First-principles data

[r2SCAN + SOC] Mn3Ti3S8 (R-3m, no. 166): anisotropy constant K = 0.063 MJ/m³, magnetocrystalline energy = 0.018 meV per magnetic atom
[r2SCAN + SOC] FePd2Pt3 (Cmmm, no. 65): iron orbital moment m_orb for S ∥ c = 0.084 μ_B, local orbital moment on Fe for spin quantisation along the a axis = 0.073 μ_B